| formula | symmetry | theory | result |
|---|---|---|---|
| C5H8N12O5 | P-1 | r2SCAN+rVV10 | hole effective mass mh* at 3° from [100] 22 mₑ |
| LiK₃Se₂ | Ibam | r2SCAN+rVV10 | hole effective mass along the c axis 1.7 mₑ; a-axis hole mass mh,a 17 mₑ; hole effective mass along the b axis 27 mₑ |